At the PBE0-D3(BJ)/SMD//B3LYP-D4 level, HCl-induced splitting of InCl2(H2O)-SbH2 (InSb model cluster) at its In–Sb bond under aqueous conditions (3 further explicit waters, etchant at 1 mol/L, its parts already together, an alternative to the lowest path found, a path on which the metal first binds the new group) (remark: this method missed its lab check; the metal has fewer neighbors than in many solids, so may react far more easily than its film; the metal may hold too few waters; ωB97M-V's barriers on metals are below measured ones) shows a Gibbs energy of activation at 25 °C taken as the largest increase from the reactants or any preceding minimum of 83.9 kJ/mol. According to DD-RSH-CAM, the point defect K_Ga in zinc-blende gallium arsenide (F-43m) (remark: a further charge may be stable) has a highest stable charge state of 0.00 e and a lower limit of the stable charge states of -2 e. According to r²SCAN + SOC + Boltzmann transport with a constant relaxation time, SrAu2 (Imma) (r2SCAN structure, axes a < b < c) (remark: the same calculation in r2SCAN missed its lab check on Hall coefficients for a constant mean free path) has an ordinary Hall coefficient R_0 at 295 K in a weak field parallel to a (negative for electron-like carriers) of -3.74 ×10⁻¹⁰ m³/C, a normal Hall coefficient at 295 K (low field along b, negative for n-type conduction) of -0.436 ×10⁻¹⁰ m³/C, a normal Hall coefficient at 295 K in a weak magnetic field parallel to c (negative for n-type conduction) of -2.85 ×10⁻¹⁰ m³/C and an ordinary R_H at 295 K (low-field limit, directional average, negative if electron-like) of -2.34 ×10⁻¹⁰ m³/C. At the r²SCAN level, Ge dangling bond with two Ge and one O back bonds near the Ge(001)/Al2O3 interface (0.3 Å into the Ge from interface 2, the lower (001) face of Ge against Al2O3, total charge 0, reaction: Ge• + H2O → Ge-OH + H) (remark: one path at one site in one model; the bonds that change differ from those named; the released atom ends up bonded, not free; only H's modes are counted; not checked against measurements) shows a zero-point energy contribution to the forward reaction barrier for hydrogen (¹H) of -0.152 eV, a zero-point energy correction to the forward activation energy, with deuterium of -0.107 eV, a ΔZPE of the reverse barrier with hydrogen of -0.083 eV, a zero-point correction to the reverse barrier with deuterium of -0.059 eV, a ZPE(final state) − ZPE(initial state), H isotope of -0.069 eV and a difference in zero-point energy between products and reactants, with deuterium of -0.048 eV. According to optB88-vdW//rev-vdW-DF2, RhCl3* on the Si-terminated RhSi(011) surface (MnP structure type, axes b < a < c) (remark: the same calculation in rev-vdW-DF2 missed its lab check on binding energies; some starts fell apart, so it may be short-lived) has a Gibbs adsorption energy within the harmonic approximation at 200 °C and 10 Pa of -3.40 eV, a Gibbs adsorption energy within the harmonic approximation at 300 °C and 10 Pa of -3.11 eV and a Gibbs adsorption energy within the harmonic approximation at 400 °C and 10 Pa of -2.83 eV. According to r²SCAN+rVV10, La-substituted wurtzite GaN (16.7% cation-site substitution) ((0001) film at +3% biaxial strain, one quasi-random Ga40La8N48 cell, uniform polarization reversal through the layered hexagonal structure) has a transition-state cell volume normalized per cation site of 25.73 Å3, a c/a (TS) of 1.496 and a calculated E_g (at the transition state) of 1.46 eV. According to harmonic transition-state theory on RPBE//rev-vdW-DF2, Al(CH3)Cl2* → Al(CH3)Cl* + Cl* on Rh(111) has a 200 °C forward rate constant, log10(k/s⁻¹) of 11.2, a 300 °C forward rate constant, log10(k/s⁻¹) of 11.4, a 400 °C forward rate constant, log10(k/s⁻¹) of 11.6, a base-10 logarithm of the per-site reverse rate constant in s⁻¹ at 300 °C and unit coverages of 10.4 and a log10 of the reactive sticking probability at 300 °C of 0.0. According to LAK + Boltzmann transport with a constant mean free path, Hf2Ni (I4/mcm) (r2SCAN structure) (remark: the same calculation in r2SCAN missed its lab check) has an apparent Hall density at T = 295 K based on the magnitude of the average R_H of 0.820 ×10²² cm⁻³ and a Hall mobility at 295 K divided by the mean free path in nm of 2.35 cm² V⁻¹ s⁻¹. At the scalar-relativistic ωB97M-V level, the yttrium–xenon neutral-atom pair in isolation (lowest electronic state found, relative to the separate atoms) (remark: not checked against measurements) shows an interatomic potential at 3.75 Å of 0.032 eV. According to RPBE//rev-vdW-DF2, the reaction CH3CH2CHCH2* → CH3CHCHCH2* + H* on Ru(10-15) (remark: not checked against measurements) has a reaction energy at infinite separation of the adsorbed species of -0.52 eV. According to r²SCAN, aluminum nitride (P6_3mc) (wurtzite structure, in tension along [10-10], other stresses relaxed) has a deformation energy ΔE at 15% strain in tension of 221.2 meV per atom and a deformation energy ΔE at 15.6% strain in tension of 237.0 meV per atom. According to CCSD(T)//ωB97X-D3(BJ), the gas-phase electron-impact dissociative ionization Ge2H4 + e⁻ → H⁺ + GeH2GeH + 2e⁻ (parent molecule: digermene) (remark: not checked against measurements) has an E_th (thermochemical, 0 K) of 16.59 eV. According to B2GP-PLYP-D3(BJ)//ωB97X-D3(BJ), the gas-phase dissociative electron attachment e⁻ + ZrCl4(SMe2) → ZrCl4⁻ + Me2S (remark: not checked against measurements) has an E_th (thermochemical, 0 K) of -0.65 eV. At the LAK level, an extra H atom at an interstitial site in a stack of monoclinic HfO2(010) between Mo(110) electrodes (10.2 Å from the electrode's outer plane at interface 1, in the monoclinic HfO2, 9.4×10¹³ per cm²) (remark: one site in one model) shows a stable charge state for E_F at the electrode Fermi level of -1 e, a number of electrons transferred from the defect to the electrode (Bader) of -0.25 and a Bader charge on H of -0.56 e. At the HSE06-D3(BJ)//r²SCAN+rVV10 level, MoO2Cl2 adsorbed on a full inhibitor layer of (dimethylamino)trimethylsilane (bound by SiMe3(NMe2) + H* → SiC3H9* + C2H7N; 2.0 per nm²), less one molecule per cell, on β-Si3N4(0001) with 6.0 OH/nm² and 6.0 NH/nm² (1.50 nm² cell) (remark: not checked against measurements; the slab has a lower form) shows an adsorption energy for molecular (undissociated) adsorption, negative if favorable of -0.87 eV. At the LDA level, single-layer GeS with the SnS-type structure (at +4% biaxial strain, in a form with the cell's two metals shifted opposite ways, on the polar form's lattice) (remark: not checked against measurements) shows a total-energy difference E − E(polar) of 123.45 meV per 4-atom cell. According to harmonic transition-state theory on r²SCAN+rVV10//rev-vdW-DF2, the reaction of Rh(CH3CH(CH2)CH3)F5* with H* to form RhF5* and CH3CH(CH3)CH3* on Al/Rh-terminated RhAl(110) (remark: the same calculation in rev-vdW-DF2 missed its lab check on barriers; only an estimate, as no saddle converged; a reactant or product has no intact minimum) has a base-10 logarithm of the per-site reverse rate constant in s⁻¹ at 300 °C and unit coverages of -12.8. At the PBEsol on HSE06 geometries level, the point defect Fe_Al in alpha-alumina (charge 0, spin 5/2, about C3 symmetry, nucleus: Al with 6 O at 1.85 to 1.97 Å, 2.82 Å from the atom with the most spin, mean of 3 alike) shows a ²⁷Al C_Q of 1.82 MHz and a site spin magnetisation (Voronoi-cell integration) of 0.001 electrons. At the PBE0-D3(BJ)/SMD//B3LYP-D4 level, aqueous-phase rupture of the Ge–O linkage in Ge(OH)3-OGe(OH)3, a cluster mimicking GeO2, by a pair of HF molecules (3 further explicit waters, etchant at 1 mol/L, its parts already together, associative path) (remark: this method missed its lab check) shows a Gibbs free energy of association of the separated reactants into the reactant complex at 25 °C of 12.5 kJ/mol, a Gibbs energy change at 25 °C on going from the separated reactants to transition state 1 (Ge-F formation accompanied by 2 H transfers) of 35.2 kJ/mol, a Gibbs free energy of the first intermediate (adduct) relative to the separated reactants at 25 °C of 16.4 kJ/mol, a ΔG(separated reactants → adduct Int2) at 25 °C of 17.3 kJ/mol, a free energy at 25 °C of the third activated complex (cleavage of the Ge-O bond) with the separated reactants taken as zero of 25.8 kJ/mol and a Gibbs energy ΔG of the post-reactive complex relative to the reactants at infinite separation (25 °C) of 1.9 kJ/mol. At the r²SCAN level, W diffusing by the vacancy mechanism in hafnium (P6_3/mmc) (on Hf's site, paired with a vacancy of Hf) (remark: not checked against measurements) shows a migration barrier within the (001) plane of 0.93 eV, an upper bound on the 3D migration barrier of 1.07 eV, an E_saddle,max (solute hops) − E_min (solute–vacancy pair) of 0.93 eV and a vacancy–solute binding energy, positive for attraction of 0.18 eV. At the HSE06-D3(BJ)//r²SCAN+rVV10 level, the reaction PH2* + H* → PH* + H2(g) (elimination from an adsorbed fragment; the group's H leaves with the other site's H, and its P atom bonds to that site) at the two atoms of one dimer (Si-PH2 and Si-H) on otherwise H-passivated Si(001)-2×1 surface (2.36 nm² cell) (remark: not checked against measurements; a spin crossing wasn't calculated) shows a forward activation energy of 2.50 eV and a barrier for the back reaction of the adsorbed products of 1.37 eV. At the transition-state theory on rev-vdW-DF2//r²SCAN+rVV10 level, the reaction O-H* + Hf(MeCp)2Me(OMe) → O-Hf(MeCp)2Me* + MeOH (Hf(MeCp)2Me(OMe) = methoxo(methyl)bis(methylcyclopentadienyl)hafnium) on SiOCH model surface of methylated a-SiO2 (2.8 Si-CH3/nm², 1.4 OH/nm²) (1.45 nm² cell, gas at 10 Pa) (remark: this method missed its lab check on sticking probabilities; one patch of a glass that a learned potential made; the slab may have a lower form) shows a log10 of the net turnover frequency in s⁻¹ at 150 °C, neglecting competing reactions of 0.5, a log10 of the net turnover frequency in s⁻¹ at 250 °C, neglecting competing reactions of -0.4, a log10 of the net turnover frequency in s⁻¹ at 350 °C, neglecting competing reactions of -1.1 and a log10 of the net turnover frequency in s⁻¹ at 450 °C, neglecting competing reactions of -1.5. At the r²SCAN with HSE06 band edges level, the point defect C_Zn in zinc-blende ZnSe (F-43m) (in the growth that favours it most, with chemical potentials relative to the elements of 0 eV for C and -1.7 eV for Zn) (remark: an unsure finite-size correction; not checked against measurements) shows a charge-state -3 formation energy (E_F at the VB maximum) of 11.65 eV. At the rev-vdW-DF2 level, the reaction Ti(CH3CH(CH3)OH)(CH3CH(CH3)O)3N* → Ti(CH3CH(CH3)O)3N* + CH3CH(CH3)OH* on N/Ti-terminated TiN(100) (remark: this method missed its lab check) shows an activation energy (E_a) relative to the adsorbed reactant state of 0.49 eV. At the LAK + Boltzmann transport with a constant relaxation time level, VCoB3 (Cmcm) (r2SCAN structure, axes c < a < b) (remark: the same calculation in r2SCAN missed its lab check on Hall coefficients for a constant mean free path; the mean Hall coefficient's sign depends on the scattering that is assumed; so anisotropic that a polycrystal's value can lie far from the mean) shows an ordinary Hall coefficient R_0 at 295 K in a weak field parallel to a (negative for electron-like carriers) of -0.918 ×10⁻¹⁰ m³/C, a normal Hall coefficient at 295 K (low field along b, negative for n-type conduction) of -1.10 ×10⁻¹⁰ m³/C, a normal Hall coefficient at 295 K in a weak magnetic field parallel to c (negative for n-type conduction) of 3.21 ×10⁻¹⁰ m³/C and an ordinary R_H at 295 K (low-field limit, directional average, negative if electron-like) of 0.399 ×10⁻¹⁰ m³/C. At the ωB97M-V//PBE0-D3(BJ) level, the gas-phase reaction CoCl2(SMe2) → CoCl2 + Me2S (remark: this method missed its lab check) shows a ΔH_diss(298 K) of the bond of 87.6 kJ/mol, a ΔG_r at 298 K and 1 bar of 50 kJ/mol, a ΔG_r at 500 K and 1 bar of 24 kJ/mol and a ΔG_r at 700 K and 1 bar of -3 kJ/mol. According to RPBE//r²SCAN+rVV10, the reaction O-H* + SiH(NMe2)3 → O-SiH(NMe2)2* + HNMe2 (first ligand exchange) on hydroxylated ZnO (wurtzite) (0001), 5.6 bridging OH/nm^2 (1.08 nm² cell) (remark: r2SCAN+rVV10 missed its lab check on barriers; a higher saddle may lie on the way; the polar slab has an unscreened field) has a transition-state energy relative to the adsorbed state of -0.03 eV, a ΔE‡ measured from the infinitely separated reactants of 1.01 eV, a barrier for the back reaction of the adsorbed products of 0.51 eV and an overall energy barrier including desorption (largest rise from any state to a later one) of 1.26 eV. According to binary-encounter-Bethe (BEB) theory on Hartree-Fock orbitals with an ωB97M-V threshold, gaseous PdF2 (name: palladium difluoride) (remark: not checked against measurements; Hartree-Fock's electronic state may differ from DFT's; a ground state's spin is unsure) has a maximum total electron-impact ionization cross section of 6.13 Å² and an electron energy at which the ionization cross section peaks of 114 eV. At the HSE level, V_O-Mg_Hf in o-hafnium oxide (Pca2_1) (in its lowest form at each charge) (remark: the supercell may bias an open shell's anisotropy; its two charges lie on unlike sites or axes; not checked against measurements) shows an ε(-1/-2) − E_VBM at ΔV/V = -1.5% (hydrostatic) of 4.611 eV, an ε(-1/-2) − E_VBM at ΔV/V = +1.5% (hydrostatic) of 4.662 eV, a CTL (-1/-2) referenced to the valence band edge, -2% in-plane biaxial strain on (001) of 4.661 eV, a CTL (-1/-2) referenced to the valence band edge, +2% in-plane biaxial strain on (001) of 4.626 eV, a (-1/-2) charge transition level above the VBM at -1% strain under uniaxial stress along [100] of 4.630 eV and a (-1/-2) charge transition level above the VBM at +1% strain under uniaxial stress along [100] of 4.636 eV. At the DD-PBE0 on HSE06 geometries level, the point defect Fe_Ga in IGZO (P2/m) (Ga and Zn ordered in rows, charge +1, spin 2, about Cs symmetry, nucleus: Ga with 4 O at 1.87 to 1.91 Å, 3.1 Å from the atom with the most spin) shows an e²qQ/h for ⁶⁹Ga of -12.7 MHz and a site spin magnetisation (Voronoi-cell integration) of 0.004 electrons. At the HISS + one-dimensional multiphonon theory with HSE06 coupling level, V_C-Cl_C in 4H-silicon carbide (P6_3mc) (on the hexagonal site of C and the hexagonal site of C, net spin 0 μB at charge +1 and 1 μB at charge 0) (remark: the carrier changes its orbital on the way; from an extrapolated curve; near or past the s-wave limit, so it only shows fast capture; such values missed their lab check badly, and real capture can be far faster) shows an electron capture cross section by direct multiphonon emission at 300 K for the defect in charge state +1 of 1.5e-13 cm². At the LAK on r²SCAN geometries level, an O atom (bonded to 1 In and 3 Zn; 3.23 Å from the defect) at an O vacancy (charge 0; the missing O was bonded to 1 In and 3 Zn; nearest metals In at 1.3 Å, Zn at 1.7 Å, Zn at 2.4 Å, Zn at 2.6 Å and Zn at 3.5 Å) in amorphous indium zinc oxide with an atomic In:Zn ratio of 1:2 (remark: such values missed their lab check; a learned potential made the glass) shows an oxygen-17 quadrupolar coupling C_Q of -2.88 MHz.